Calculations on the (354) surface of Co [Fm-3m] (unreconstructed, vicinal to (111)) with r²SCAN+rVV10 on rescaled PBEsol geometries (remark: not checked against measurements) yield a work function of 4.8 eV. Experimentally, Co (fcc, Fm-3m) has a work function of 5 eV. Calculations on Al(C$_2$H$_5$)$_3$(ads) on (Al,Rh)-terminated RhAl(110) with preadsorbed Al (15.8 nm⁻²) (slab cell with a surface area of 1.01 nm²) with optB88-vdW//rev-vdW-DF2 (remark: the same calculation in rev-vdW-DF2 missed its lab check on clean surfaces; the surface itself rearranges) yield an adsorption energy (negative if bound) of -1.47 eV and a change in adsorption energy from the clean surface (positive if weaker) of 0.25 eV. Calculations on the conversion of adsorbed CH$_2$ and adsorbed oxygen into adsorbed CH and adsorbed OH on Rh(100) with optB88-vdW//rev-vdW-DF2 (remark: not checked against measurements) yield a reaction energy (each species adsorbed separately) of -0.82 eV. With r2SCAN, we obtain for an O atom (bonded to 3 Ga; 3.93 Å from the defect) at an O vacancy holding two H (charge +2; as one H on metal and a hydroxyl; the missing O was bonded to 3 Ga; nearest metals Ga at 1.7 Å, Ga at 2.1 Å, Ga at 2.9 Å, Ga at 3.3 Å and Ga at 3.4 Å) in amorphous Ga$_2$O$_3$ (remark: not checked against measurements; a learned potential made the glass; without the cell's charged background, about 0.2 eV higher per unit of positive charge; with the core hole its sign may differ) an initial-state O 1s binding-energy shift (relative to its element's mean in the defect-free film) of -0.68 eV and an initial-state O 1s binding-energy shift (relative to the same atom without the defect) of 0.10 eV. Calculations on SiHI$_2$_ad on the NiSi(111) facet terminated by both Ni and Si and already bearing Cl adatoms at an areal density of 6.9 nm⁻² (slab cell with a surface area of 1.16 nm²) with optB88-vdW//rev-vdW-DF2 (remark: the same calculation in rev-vdW-DF2 missed its lab check on clean surfaces; an adsorbed state may be short-lived) yield a change in adsorption energy from the clean surface (positive if weaker) of 1.24 eV. With DLPNO-CCSD(T)/CBS//B3LYP-D4 plus ωB97M-V/SMD solvation, we obtain for NH$_2$O⁻-induced Si–C bond scission in Si(OH)F$_2$–CH$_3$ (low-k OSG cluster model) in aqueous solution (with 3 extra explicit water molecules and 1 M etchant, via an associative route) (remark: this method missed its lab check) a Gibbs energy barrier at 25 °C (largest rise from the reactants or any minimum reached first, even off the path) of 132.1 kJ/mol and a log10 of the Eyring rate per bond in s⁻¹ (25 °C, 1 mol/L of etchant) of -10.3. Calculations on a Zn atom (bonded to 4 O; 3.80 Å from the defect) at an O vacancy (charge +2; the missing O was bonded to 3 In; nearest metals In at 2.3 Å, In at 2.5 Å, In at 3.2 Å, In at 3.6 Å and In at 3.7 Å) in In-Zn-O in the amorphous phase (In:Zn at. ratio 5:1) with LAK on r²SCAN geometries (remark: such values missed their lab check; a learned potential made the glass; includes a lasting rearrangement of the glass) yield a quadrupole coupling C_Q of ⁶⁷Zn of -25.9 MHz. With HSE06 + one-dimensional multiphonon theory, we obtain for Mg replacing Sc (MgSc) in C-type scandium oxide (Sc sublattice position coordinated by 6 O atoms, mean separation 2.12 Å, total spin magnetization 1 μB (charge state 0), 0 μB (charge state -1), metastable state of the -1 defect) (remark: the same atoms are lower as another defect; from an extrapolated curve; near or past the s-wave limit, so it only shows fast capture; such values missed their lab check badly, and real capture can be far faster) a direct multiphonon capture cross-section at 300 K (hole capture at charge -1) of 1.7e-13 cm², a direct multiphonon capture cross-section at 150 K (hole capture at charge -1) of 3.6e-13 cm², a direct multiphonon capture cross-section at 450 K (hole capture at charge -1) of 1.1e-13 cm², a direct multiphonon capture coefficient at 300 K (hole capture at charge -1) of 7.6e-07 cm³/s and an activation energy of the capture cross-section near 300 K (hole capture at charge -1) of -0.03 eV. Calculations on a T-phase (P4mm) BaTiO$_3$ (001) layer between two grounded Pt (001) contacts (17 cation planes, BaO termination, platinum (fcc) strained to fit the film, abrupt single-domain model, lead replacing every outermost cation at the top interface, polarization pointing to the top) with RPBE on r²SCAN+rVV10 geometries (remark: not checked against measurements) yield an out-of-plane electric field in the film (negative if it opposes the polarization) of -0.3 MV/cm. Calculations on GaN(10$\bar{1}$0) with one NH$_2$ on each top Ga and one H on each top N, after 2.0 NH$_2$ per nm² are replaced by Cl (0.99 nm² slab cell) with HSE06//r²SCAN+rVV10 yield a highest occupied level of the slab's upper half (relative to vacuum) of -6.71 eV and a lowest unoccupied level of the slab's upper half (relative to vacuum) of -2.96 eV. With RPBE, we obtain for W interfacial diffusion along the coincidence boundary between Ir(111) and 3C-SiC(111) terminated by Si (4:3 lattice match, 30° rotation, strains of 1.9% and 1.9% in SiC) (remark: the same calculation in r2SCAN missed its lab check; an idealized interface) a segregation energy from its most stable site in bulk Ir (negative if bound) of -0.06 eV. With rev-vdW-DF2, we obtain for the step MoOCl$_4$* + Al* → MoOCl$_3$* + AlCl* on Mo(110) with a preadsorbed Al coverage of 14.3 nm⁻² (slab cell with a surface area of 1.12 nm²) (remark: this method missed its lab check on clean surfaces' barriers; only an estimate, as no saddle converged; the clean surface's value is doubtful) an energy of the transition state less that on the clean surface, both relative to the gas of 3.06 eV.